compound & symmetry & method & magnetic moment per atom [μB per atom] \\
\hline
Al(CO$_3$)F & No. 190 & r²SCAN & 0.00 \\